First-principles data

Within PBEsol, strontium gold tin silicide (SrAuSn2Si) in I4mm, tetragonal is found to have a lowest zone-center optical phonon frequency (negative if imaginary) of 64.93 1/cm.
ordered LaP0.8As0.2 in Immm, orthorhombic was studied in HSE06, where its formation energy from the elements equals -1.80 eV atom⁻¹.
Within SevenNet-0 (machine-learned potential), the Ti-Mo-Ru-Pt compound TiMoRuPt in Ama2, orthorhombic (remark: doubtful: the cell is unstable against strain in DFT) is found to have a G_Hill of 42.62 GPa, an aggregate Young's modulus Y (VRH) of 120.5 GPa, a Poisson's ratio ν_H in the Hill approximation of 0.414, a longitudinal wave velocity of the polycrystalline aggregate of 4.949 km/s, a v_t (polycrystal) of 1.893 km/s and a θ_D from the mean sound velocity of 257.2 K.
Within MACE-MPA-0 (machine-learned potential), ordered Hf0.5Zr0.5PtGa2 in Amm2, orthorhombic is found to have a bulk modulus of 151 GPa.
Sr5S4Te in I4/m was studied in BEEF-vdW, where its hole effective mass (harmonic mean over directions) equals 0.560 m_0.
Within M06-2X, barium hafnium tin oxide (Ba4Hf3SnO12) in P4/mmm, tetragonal is found to have a calculated min. direct gap of 8.606 eV.
potassium gold arsenide (K5AuAs2) in R-3m, rhombohedral was studied in PBEsol, where its G_Hill equals 8.14 GPa, its aggregate Young's modulus Y (VRH) equals 21.50 GPa, its C11 equals 35.89 GPa, its C12 equals 17.37 GPa and its C13 equals 5.74 GPa.
Within vdW-DF-cx, the W-Au compound WAu5 in R32, rhombohedral (remark: doubtful: the cells may be in different spin or electronic states, so their differences needn't come from the stated change) is found to have an electronic density of states near the Fermi level (within about 0.2 eV) of 0.899 states/eV per atom.
Within r²SCAN, bixbyite In2O3 in Ia-3, cubic is found to have a calculated E_g of 1.66 eV. Experiment gives In2O3 (Ia-3) a band gap of 2.8 eV (indirect).
Within PBEsol, L12 Pd3Cr (remark: not the ground state) is found to have a formation energy from the elements of -0.05 eV atom⁻¹.
potassium magnesium antimonide (KMg4Sb3) in R-3m, rhombohedral ((0001) plane strained biaxially by +2%) was studied in PBEsol (remark: without LO-TO splitting), where its highest optical phonon frequency at Γ equals 300 1/cm.
nickel lead oxide (Ni2PbO4) in Fd-3m, cubic was studied in r²SCAN, where its lowest zone-center optical phonon frequency (negative if imaginary) equals 103.4 1/cm.
yttrium scandium oxide (YSc3O6) in R-3, rhombohedral was studied in r²SCAN, where its atomic volume equals 13.1 Å³/atom.
Nb7MoC4 in P3m1 was studied in r²SCAN, where its calculated E_g equals 0.00 eV.
Within SCAN+rVV10, the Ta-Rh compound Ta5Rh in P4/mmm, tetragonal (+2% biaxial (001) strain at constant perpendicular cell length) is found to have an electronic density of states near the Fermi level (within about 0.2 eV) of 0.777 states/eV per atom, an E(ε) − E(0) of 19.44 meV atom⁻¹ and an average of the two in-plane principal stresses (tension taken as positive) of 9.243 GPa.
Within r²SCAN, La3Y3Zn3AlTl2 in Imm2 is found to have an atomic volume of 26.6 Å³/atom.